Simulation summary

CoH(PF$_3$)$_4$* → Co(PF$_3$)$_4$* + H* on Si-terminated CoSi$_2$(111) with 8.1 H nm⁻² preadsorbed, 1.49 nm² cell | rev-vdW-DF2 (remark: the layer has a lower arrangement that the search missed) | length of the breaking Co-H bond in the transition state 1.88 angstrom | abs(ν$_{imag}$) at the TS, rigid slab 485 cm-1 | net adsorbate charge at the transition state from Bader analysis -0.56 e | ZPE correction to E$_a$,fwd -0.13 eV